Simulation summary

Compound  Symmetry  System  Theory  Remark  Result
monoclinic HfO2  P21/c  vacancy of O next to interstitial H, on the O site with 3 Hf neighbours at a mean 2.08 Å, net spin 0 μB at charge +1 and 1 μB at charge 0  HSE06 + one-dimensional multiphonon theory  one charge is never the lowest (negative U); from an extrapolated curve; other routes probably dominate; near or past the s-wave limit, so it only shows fast capture; such values missed their lab check badly, and real capture can be far faster  direct multiphonon capture cross-section at 300 K (electron capture at charge +1) 9.3e-15 cm²; direct multiphonon capture cross-section at 150 K (electron capture at charge +1) 1.6e-14 cm²; direct multiphonon capture coefficient at 300 K (electron capture at charge +1) 8.7e-08 cm³/s; activation energy of the capture cross-section near 300 K (electron capture at charge +1) -0.02 eV
cubic GaAs  -  As self-interstitial, total magnetic moment 0 μB for q = +1 and 1 μB for q = 0, metastable configuration at q = +1  r²SCAN + one-dimensional multiphonon theory with HSE06 coupling  such values missed their lab check badly, and real capture can be far faster  direct multiphonon capture cross-section at 300 K (hole capture at charge 0) 2.9e-17 cm²
diamond cubic Si  -  defect pair of substitutional Sn and F in an interstitial position, total magnetic moment 1 μB for q = 0 and 0 μB for q = -1, metastable configuration at q = 0  HISS + one-dimensional multiphonon theory with HSE06 coupling  one charge is never the lowest (negative U); from an extrapolated curve; near or past the s-wave limit, so it only shows fast capture; such values missed their lab check badly, and real capture can be far faster  direct multiphonon capture cross-section at 300 K (hole capture at charge -1) 1.2e-13 cm²
4H-SiC  -  defect pair of a B-on-C substitution and a vacancy on the Si sublattice, Si_h–C_k site pair, total magnetization 0 μ_B (q = +3) and 1 μ_B (q = +2)  HISS + one-dimensional multiphonon theory with HSE06 coupling  it has rearranged away from the named sites; the spin is unsure; may be a broken-symmetry spin state; one charge is never the lowest (negative U); the repulsion is overstated; such values missed their lab check badly, and real capture can be far faster  direct multiphonon capture cross-section at 300 K (hole capture at charge +2) 2e-21 cm²
beta-Si<sub>3</sub>N<sub>4</sub>  P6<sub>3</sub>/m, #176  defect pair of a C-on-Si substitution and a vacancy on the N sublattice, nitrogen site having 3 silicon neighbours, mean distance 1.74 Å, excess of spin-up over spin-down worth 1 μB at charge 0 and 0 μB at charge -1, charge 0 relaxed to a metastable form  HISS + one-dimensional multiphonon theory with HSE06 coupling  such values missed their lab check badly, and real capture can be far faster  direct multiphonon capture cross-section at 300 K (electron capture at charge 0) 1.6e-18 cm²
sinoite (Si<sub>2</sub>N<sub>2</sub>O)  -  F-on-O substitution, total magnetic moment 1 μB for q = 0 and 0 μB for q = -1, metastable configuration at q = 0  DD-r²SCAN + one-dimensional multiphonon theory with HSE06 coupling  one charge is never the lowest (negative U); it has rearranged away from the named sites; one vibration describes it poorly; from an extrapolated curve; other routes probably dominate; such values missed their lab check badly, and real capture can be far faster  direct multiphonon capture cross-section at 300 K (hole capture at charge -1) 3.1e-18 cm²
monoclinic Ga<sub>2</sub>O<sub>3</sub>  -  defect pair of a C-on-O substitution and a vacancy on the O sublattice, O sites: CN = 3 to Ga, d<sub>avg</sub> = 1.91 Å, and CN = 4 to Ga, d<sub>avg</sub> = 2.01 Å, M = 0 μB (q = +2), 1 μB (q = +1), metastable at q = +2  HSE06 + one-dimensional multiphonon theory  one charge is never the lowest (negative U); the host also self-traps holes; the repulsion is overstated; such values missed their lab check badly, and real capture can be far faster  direct multiphonon capture cross-section at 300 K (hole capture at charge +1) 6.4e-24 cm²; direct multiphonon capture cross-section at 450 K (hole capture at charge +1) 7.3e-23 cm²; direct multiphonon capture coefficient at 300 K (hole capture at charge +1) 3.9e-17 cm³/s; activation energy of the capture cross-section near 300 K (hole capture at charge +1) 0.16 eV
InGaZnO4  P2/m  Hf on In's site next to interstitial O, with its cations ordered, on the In site with 6 O neighbours at a mean 2.19 Å, net spin 1 μB at charge 0 and 0 μB at charge -1  HSE06 + one-dimensional multiphonon theory  one charge is never the lowest (negative U); other routes probably dominate; such values missed their lab check badly, and real capture can be far faster  direct multiphonon capture cross-section at 300 K (electron capture at charge 0) 1.1e-19 cm²; direct multiphonon capture cross-section at 150 K (electron capture at charge 0) 1.4e-20 cm²; direct multiphonon capture cross-section at 450 K (electron capture at charge 0) 2.9e-19 cm²; direct multiphonon capture coefficient at 300 K (electron capture at charge 0) 2.7e-12 cm³/s; activation energy of the capture cross-section near 300 K (electron capture at charge 0) 0.07 eV